Calculated properties

the reaction Mo(C6H6)2* → Mo(C6H6)* + C6H6* on Mo/Si-terminated tetragonal MoSi2(110) was studied in harmonic transition-state theory on RPBE//rev-vdW-DF2 (remark: DFT didn't follow the whole path), where its log10 of the reverse rate coefficient in s⁻¹ per surface site at 300 °C, for unit coverages of the reacting species equals -17.5 and its log10 of the reaction probability per gas-surface collision at 300 °C equals -22.9. Si3H8* → SiH3SiHSiH3* + H* on CsCl-type RuSi(110), Ru/Si termination, 2.1 C(CH2)3 per nm² precoverage (0.97 nm² cell, tmm: trimethylenemethane) was studied in harmonic transition-state theory on optB88-vdW//rev-vdW-DF2 (remark: the same calculation in rev-vdW-DF2 missed its lab check on clean surfaces' barriers; the surface itself rearranges; a bond is so stretched that an adsorbate may be little more than its pieces; the layer rearranges into a higher form than its reference, and a lower one may exist; the barrier may be far too high, as the path may not begin at the reactant's lowest pose), where its log10 of the reverse rate coefficient in s⁻¹ per surface site at 300 °C, for unit coverages of the reacting species equals 7.9. Within harmonic transition-state theory on r2SCAN+rVV10//rev-vdW-DF2, Al(acac)(CH3)2 → Al(CH3)2 + acac, all adsorbed on Ni(111) (acac: acetylacetonate) (remark: the same calculation in rev-vdW-DF2 missed its lab check on barriers; DFT didn't follow the whole path) is found to have a log10 of the reverse rate coefficient in s⁻¹ per surface site at 300 °C, for unit coverages of the reacting species of 12.8 and a log10 of the reaction probability per gas-surface collision at 300 °C of 0.0. Within harmonic transition-state theory on RPBE//rev-vdW-DF2, the reaction MoCp(CO)(NO)* → MoCp(CO)* + NO* on Mo(111) (remark: an adsorbate's ring lies on the surface, and has nearly left its metal; the saddle has no imaginary mode on a rigid slab) is found to have a log10 of the reverse rate coefficient in s⁻¹ per surface site at 300 °C, for unit coverages of the reacting species of 8.8. the reaction H2O* + F* → HF* + OH* on Rh(111) precovered with 11.9 F per nm² (1.01 nm² cell) was studied in harmonic transition-state theory on r2SCAN+rVV10//rev-vdW-DF2 (remark: the same calculation in rev-vdW-DF2 missed its lab check on clean surfaces' barriers; an adsorbed state may be short-lived; the barrier may be too low, as DFT didn't follow the whole path; the slab's lower magnetic state isn't used), where its log10 of the reverse rate coefficient in s⁻¹ per surface site at 300 °C, for unit coverages of the reacting species equals 3.9. the reaction SiH3I* → SiH3* + I* on Ni/Si-terminated NiSi(010) (axes b < a < c) was studied in harmonic transition-state theory on r2SCAN+rVV10//rev-vdW-DF2 (remark: the same calculation in rev-vdW-DF2 missed its lab check on barriers; a pose with a barely broken bond is lower; it probably has a faster way to split), where its log10 of the reverse rate coefficient in s⁻¹ per surface site at 300 °C, for unit coverages of the reacting species equals 6.3. the decomposition of adsorbed Si2H6 to adsorbed SiH3SiH2 and adsorbed H on silicon-terminated C54 TiSi2(111) with 5.9 preadsorbed iodine atoms per square nanometer (surface cell area 1.36 nm²) was studied in harmonic transition-state theory on rev-vdW-DF2 (remark: this method missed its lab check on clean surfaces' barriers; the surface itself rearranges; the layer rearranges into a higher form than its reference, and a lower one may exist; the layer has a lower arrangement that the search missed), where its log10 of the reverse rate coefficient in s⁻¹ per surface site at 300 °C, for unit coverages of the reacting species equals 6.6. the reaction CH4* → CH3* + H* on Al/Co-terminated CoAl(110) precovered with 7.7 CH3 per nm² (0.91 nm² cell) was studied in harmonic transition-state theory on RPBE//rev-vdW-DF2 (remark: the program warned about an electronic state; the barrier may be too high, as the path starts above the reactants' lowest state), where its log10 of the reverse rate coefficient in s⁻¹ per surface site at 300 °C, for unit coverages of the reacting species equals 7.8. the reaction Rh(C2H4)2* → Rh(C2H4)* + C2H4* on Al/Rh-terminated RhAl(110) precovered with 4.0 Al(CH3) per nm² (1.01 nm² cell) was studied in harmonic transition-state theory on RPBE//rev-vdW-DF2 (remark: the layer rearranges into a lower form than its reference), where its log10 of the reverse rate coefficient in s⁻¹ per surface site at 300 °C, for unit coverages of the reacting species equals 3.2. the reaction Cu(Cp)* + O* → Cu(cyclo[CCHCHCHCH])* + OH* on Cu(111) was studied in harmonic transition-state theory on r2SCAN+rVV10//rev-vdW-DF2 (remark: the same calculation in rev-vdW-DF2 missed its lab check on barriers; an adsorbate's ring lies on the surface, and has nearly left its metal), where its log10 of the reverse rate coefficient in s⁻¹ per surface site at 300 °C, for unit coverages of the reacting species equals 4.6. Within harmonic transition-state theory on rev-vdW-DF2, the reaction Co(EtCp)* → Co(cyclo[C(CHCH3)CHCHCHCH])* + H* on Co/Si-terminated CoSi2(110) (remark: this method missed its lab check on barriers; the surface itself rearranges) is found to have a log10 of the reverse rate coefficient in s⁻¹ per surface site at 300 °C, for unit coverages of the reacting species of 8.0. adsorbed CH3OH → adsorbed CH2OH + adsorbed H on Ru(0001) bearing 1.9 adsorbed chd per nm² (1.59 nm² cell, chd: 1,3-cyclohexadiene) was studied in harmonic transition-state theory on RPBE//rev-vdW-DF2, where its log10 of the reverse rate coefficient in s⁻¹ per surface site at 300 °C, for unit coverages of the reacting species equals 4.6.